Calculated properties

PBEsol gives Co6NiPt (space group P4/mmm) an enthalpy of formation of -0.01 eV/atom. PET-OMat-S+D3(BJ) (machine-learned potential) gives VNbO5 (space group Pm) (-0.8% biaxial strain in the (001) plane) a V/N of 12.4 Å3/atom.